DFT results

| Formula | Case | Functional | Remark | Result |
|---|---|---|---|---|
| Pca2_1 HfO2(001) ferroelectric capacitor with CoAl(110) top and bottom electrodes in short circuit | 8 cation monolayers, CsCl-structured CoAl epitaxially strained to the film, atomically sharp interfaces, single domain, P measured from cubic fluorite, layers counted from the interface P points away from | r2SCAN+rVV10 | not checked against measurements; the electrode is strained by up to 7.3% | layer-projected DOS at the Fermi energy, cation layer 1 0.029 per eV per cation; layer-projected DOS at the Fermi energy, cation layer 2 0.0018 per eV per cation; layer-projected DOS at the Fermi energy, cation layer 3 8.5e-05 per eV per cation; layer-projected DOS at the Fermi energy, cation layer 4 7.7e-06 per eV per cation; layer-projected DOS at the Fermi energy, cation layer 5 3.1e-05 per eV per cation; layer-projected DOS at the Fermi energy, cation layer 6 0.00043 per eV per cation |
| Pca2_1 Hf0.5Zr0.5O2(001) ferroelectric capacitor with RuAl(110) top and bottom electrodes in short circuit | 4 cation planes thick, ordered alloy, CsCl-type RuAl strained to fit the film, abrupt single-domain model, polarization counted from cubic fluorite, planes counted from the interface that the polarization points away from | r2SCAN+rVV10 | not checked against measurements | layer-projected DOS at the Fermi energy, cation layer 1 0.062 per eV per cation; layer-projected DOS at the Fermi energy, cation layer 2 0.0036 per eV per cation; layer-projected DOS at the Fermi energy, cation layer 3 0.0047 per eV per cation; layer-projected DOS at the Fermi energy, cation layer 4 0.091 per eV per cation |
| a shorted capacitor of wurtzite Al0.67Sc0.33N (0001) between Al(111) electrodes | 8 cation planes thick, ordered alloy with zigzag chains of the rarer cation, fcc Al strained to fit the film, abrupt single-domain model, with 1/3 F added for each outermost cation at its top interface, polarized away from the top interface, planes counted from the interface that the polarization points away from | r2SCAN+rVV10 | not checked against measurements; an electrode reconstructed | layer-projected DOS at the Fermi energy, cation layer 1 0.0047 per eV per cation; layer-projected DOS at the Fermi energy, cation layer 2 0.00076 per eV per cation; layer-projected DOS at the Fermi energy, cation layer 3 7.5e-05 per eV per cation; layer-projected DOS at the Fermi energy, cation layer 4 2.6e-05 per eV per cation; layer-projected DOS at the Fermi energy, cation layer 5 0.00011 per eV per cation; layer-projected DOS at the Fermi energy, cation layer 6 0.00046 per eV per cation |
| a shorted capacitor of tetragonal (P4mm) BaTiO3 (001) between O-ended RuO2(110) electrodes | 11 cation planes thick, ending in TiO2, rutile RuO2 strained to fit the film, abrupt single-domain model, planes counted from the interface that the polarization points away from | r2SCAN+rVV10 | not checked against measurements | layer-projected DOS at the Fermi energy, cation layer 1 0.077 per eV per cation; layer-projected DOS at the Fermi energy, cation layer 2 0.0016 per eV per cation; layer-projected DOS at the Fermi energy, cation layer 3 0.0016 per eV per cation; layer-projected DOS at the Fermi energy, cation layer 4 3.6e-05 per eV per cation; layer-projected DOS at the Fermi energy, cation layer 5 0.00011 per eV per cation; layer-projected DOS at the Fermi energy, cation layer 6 1.6e-06 per eV per cation |
| Pca21 Hf0.5Zr0.5O2(001) capacitor with LaO-terminated LaNiO3(001) electrodes under short-circuit boundary conditions | 8 cation planes thick, ordered alloy, cubic perovskite LaNiO3 strained to fit the film, abrupt single-domain model, polarization counted from cubic fluorite, planes counted from the interface that the polarization points away from | r2SCAN+rVV10 | not checked against measurements; the electrode is strained by up to 6.2%; an electrode reconstructed | layer-projected DOS at the Fermi energy, cation layer 1 0.0049 per eV per cation; layer-projected DOS at the Fermi energy, cation layer 2 0.00032 per eV per cation; layer-projected DOS at the Fermi energy, cation layer 3 1.9e-05 per eV per cation; layer-projected DOS at the Fermi energy, cation layer 4 1.7e-06 per eV per cation; layer-projected DOS at the Fermi energy, cation layer 5 4.1e-07 per eV per cation; layer-projected DOS at the Fermi energy, cation layer 6 4e-06 per eV per cation |
| shorted thin-film capacitor of wurtzite-structured Al0.75Sc0.25N(0001) with Ta-terminated TaN(111) as top and bottom electrodes | 8-cation-plane alloy film, zigzag-chain minority-cation order, TaN (rock salt) strained to match, abrupt contacts, single-domain state, planes indexed from the contact P points away from | r2SCAN+rVV10 | not checked against measurements; an electrode reconstructed | layer-projected DOS at the Fermi energy, cation layer 1 0.020 per eV per cation; layer-projected DOS at the Fermi energy, cation layer 2 0.0014 per eV per cation; layer-projected DOS at the Fermi energy, cation layer 3 0.00020 per eV per cation; layer-projected DOS at the Fermi energy, cation layer 4 2.3e-05 per eV per cation; layer-projected DOS at the Fermi energy, cation layer 5 3.2e-05 per eV per cation; layer-projected DOS at the Fermi energy, cation layer 6 0.00027 per eV per cation |
| short-circuited Ag(111)/Hf0.5Zr0.5O2(111)/Ag(111) capacitor with the film in the ferroelectric Pca2_1 phase | ordered alloy, 6 cation layers thick, Ag (fcc) strained to the film's in-plane lattice, single-domain state, abrupt interfaces, polarization zero at cubic fluorite, layer 1 on the negative bound-charge side | r2SCAN+rVV10 | not checked against measurements; the electrode is strained by up to 6.6%; an electrode reconstructed | layer-projected DOS at the Fermi energy, cation layer 1 0.017 per eV per cation; layer-projected DOS at the Fermi energy, cation layer 2 0.0011 per eV per cation; layer-projected DOS at the Fermi energy, cation layer 3 6e-05 per eV per cation; layer-projected DOS at the Fermi energy, cation layer 4 0.00015 per eV per cation; layer-projected DOS at the Fermi energy, cation layer 5 0.0029 per eV per cation; layer-projected DOS at the Fermi energy, cation layer 6 0.075 per eV per cation |
| a shorted capacitor of polar (Pca21) Hf0.5Zr0.5O2 (111) between Ru(0001) electrodes | 8 cation planes thick, ordered alloy, hcp Ru strained to fit the film, abrupt single-domain model, polarization counted from cubic fluorite, planes counted from the interface that the polarization points away from | r2SCAN+rVV10 | not checked against measurements | layer-projected DOS at the Fermi energy, cation layer 1 0.092 per eV per cation; layer-projected DOS at the Fermi energy, cation layer 2 0.0054 per eV per cation; layer-projected DOS at the Fermi energy, cation layer 3 0.00025 per eV per cation; layer-projected DOS at the Fermi energy, cation layer 4 1.7e-05 per eV per cation; layer-projected DOS at the Fermi energy, cation layer 5 1.5e-05 per eV per cation; layer-projected DOS at the Fermi energy, cation layer 6 0.00034 per eV per cation |
| wurtzite GaN(0001) film sandwiched between two Mo(110) electrodes under short-circuit boundary conditions | 8 cation planes thick, bcc Mo strained to fit the film, abrupt single-domain model, planes counted from the interface that the polarization points away from | r2SCAN+rVV10 | not checked against measurements | layer-projected DOS at the Fermi energy, cation layer 1 0.025 per eV per cation; layer-projected DOS at the Fermi energy, cation layer 2 0.0021 per eV per cation; layer-projected DOS at the Fermi energy, cation layer 3 0.00029 per eV per cation; layer-projected DOS at the Fermi energy, cation layer 4 6.9e-05 per eV per cation; layer-projected DOS at the Fermi energy, cation layer 5 0.00023 per eV per cation; layer-projected DOS at the Fermi energy, cation layer 6 0.0017 per eV per cation |
| shorted thin-film capacitor of wurtzite-structured AlN(0001) with Si-terminated NiSi2(111) as top and bottom electrodes | 8 cation planes thick, fluorite-type NiSi2 strained to fit the film, abrupt single-domain model, planes counted from the interface that the polarization points away from | r2SCAN+rVV10 | not checked against measurements; the electrode is strained by up to 5.8%; an electrode reconstructed | layer-projected DOS at the Fermi energy, cation layer 1 0.0018 per eV per cation; layer-projected DOS at the Fermi energy, cation layer 2 0.00024 per eV per cation; layer-projected DOS at the Fermi energy, cation layer 3 2.4e-05 per eV per cation; layer-projected DOS at the Fermi energy, cation layer 4 5.1e-06 per eV per cation; layer-projected DOS at the Fermi energy, cation layer 5 2.9e-05 per eV per cation; layer-projected DOS at the Fermi energy, cation layer 6 0.00017 per eV per cation |
| wurtzite AlN(0001) film sandwiched between two Nb(110) electrodes under short-circuit boundary conditions | 8 cation planes thick, bcc Nb strained to fit the film, abrupt single-domain model, planes counted from the interface that the polarization points away from | r2SCAN+rVV10 | not checked against measurements | layer-projected DOS at the Fermi energy, cation layer 1 0.012 per eV per cation; layer-projected DOS at the Fermi energy, cation layer 2 0.00079 per eV per cation; layer-projected DOS at the Fermi energy, cation layer 3 9e-05 per eV per cation; layer-projected DOS at the Fermi energy, cation layer 4 1.6e-05 per eV per cation; layer-projected DOS at the Fermi energy, cation layer 5 6.5e-05 per eV per cation; layer-projected DOS at the Fermi energy, cation layer 6 0.00049 per eV per cation |
| wurtzite Al0.75Y0.25N(0001) film sandwiched between two Cu(111) electrodes under short-circuit boundary conditions | fcc copper constrained to the film's in-plane cell, ordered alloy 8 cationic layers thick with minority cations along zigzag chains, one domain, sharp interfaces, polarization directed away from the electrode next to the first layer | r2SCAN+rVV10 | not checked against measurements | layer-projected DOS at the Fermi energy, cation layer 1 0.022 per eV per cation; layer-projected DOS at the Fermi energy, cation layer 2 0.0048 per eV per cation; layer-projected DOS at the Fermi energy, cation layer 3 0.00035 per eV per cation; layer-projected DOS at the Fermi energy, cation layer 4 0.00010 per eV per cation; layer-projected DOS at the Fermi energy, cation layer 5 0.00027 per eV per cation; layer-projected DOS at the Fermi energy, cation layer 6 0.0011 per eV per cation |